DFT results

Q: What does DFT-LDA give for L12 Pt3Zn (No. 221)?
A: The lowest zone-centre optic mode frequency (negative when imaginary) is 113.2 1/cm.

Q: What does r2SCAN+D4 give for BeCd3S3Se (P3m1) (at 1 GPa)?
A: The lowest zone-centre optic mode frequency (negative when imaginary) is 27.98 1/cm, the one-third of the trace of the high-frequency dielectric tensor is 5.564 and the mean long-wavelength refractive index is 2.359.

Task: estimate the vdW-DF3-opt2 result for AuInNi2 (No. 123).
Answer: lowest zone-centre optic mode frequency (negative when imaginary) 95.22 1/cm

Task: estimate the HSE06+D3 result for BrC2NO (No. 2).
Answer: lowest zone-centre optic mode frequency (negative when imaginary) 31.66 1/cm

Experiment gives unstrained MgAl2O4 (Fd-3m) an electronic permittivity of 2.96 (square of refractive index). Experiment gives unstrained MgAl2O4 (cubic spinel, Fd-3m) a refractive index of 1.72 (ceramic).
Q: What does GGA-PBEsol give for normal spinel magnesium aluminium oxide (uniaxial strain ε = -1% along [110])?
A: The lowest zone-centre optic mode frequency (negative when imaginary) is 250.6 1/cm, the one-third of the trace of the high-frequency dielectric tensor is 3.112 and the mean long-wavelength refractive index is 1.764.

Q: What does HSE give for GeSe4Sn (No. 5) (uniaxial strain ε = -3% along [100])?
A: The lowest zone-centre optic mode frequency (negative when imaginary) is 47.60 1/cm.

Task: estimate the GGA-PBEsol result for Ga2GeN4Zn (No. 6) (cell parameters taken from ZnAl2GeN4).
Answer: lowest zone-centre optic mode frequency (negative when imaginary) 119.6 1/cm

Task: estimate the rVV10 result for Ar (Pm-3n) (remark: doubtful: two programs disagree under rVV10).
Answer: lowest zone-centre optic mode frequency (negative when imaginary) 14.01 1/cm

Q: What does BEEF-vdW give for Ge3Si3Sn2 (No. 6) (uniaxial strain ε = +2% along [001])?
A: The lowest zone-centre optic mode frequency (negative when imaginary) is 40.29 1/cm.

Task: estimate the rVV10 result for Pb2TiF8 (C2/m) (on the lattice of Sn2TiF8).
Answer: lowest zone-centre optic mode frequency (negative when imaginary) 49.52 1/cm

Q: What does PET-OMat-S (machine-learned potential) give for InN4Sc3 (No. 139) (under 3 GPa)?
A: The lowest zone-centre optic mode frequency (negative when imaginary) is 173.8 1/cm, the mean phonon thermal conductivity κ_ph at a temperature of 300 K is 15.78 W m⁻¹ K⁻¹, the phonon thermal conductivity κ_ph in the plane normal to c at 300 K is 16.59 W m⁻¹ K⁻¹, the lattice thermal conductivity parallel to c (300 K) is 14.17 W m⁻¹ K⁻¹ and the κ_l,avg (300 K, no isotope scattering) is 15.79 W m⁻¹ K⁻¹.

Task: estimate the DFT-LDA result for AlCdSSb (No. 160).
Answer: lowest zone-centre optic mode frequency (negative when imaginary) 46.87 1/cm

Task: estimate the r2SCAN+D3(BJ) result for BeHgZn2S4 (I-42m).
Answer: lowest zone-centre optic mode frequency (negative when imaginary) 60.57 1/cm, one-third of the trace of the high-frequency dielectric tensor 6.051, mean long-wavelength refractive index 2.460 and refractive index difference n_e − n_o -0.102

Q: What does r²SCAN give for Cd3PbSe3Te (No. 25) (+3% biaxial (010) strain at constant perpendicular cell length)?
A: The lowest zone-centre optic mode frequency (negative when imaginary) is 29.36 1/cm, the one-third of the trace of the high-frequency dielectric tensor is 6.809 and the mean long-wavelength refractive index is 2.609.

Task: estimate the GGA-PBEsol result for AcRb2Te4Y (No. 10).
Answer: lowest zone-centre optic mode frequency (negative when imaginary) 41.37 1/cm, one-third of the trace of the high-frequency dielectric tensor 6.294 and mean long-wavelength refractive index 2.509

Task: estimate the r²SCAN result for Al2BiLaO6 (No. 146).
Answer: lowest zone-centre optic mode frequency (negative when imaginary) 80.50 1/cm, one-third of the trace of the high-frequency dielectric tensor 5.048 and mean long-wavelength refractive index 2.247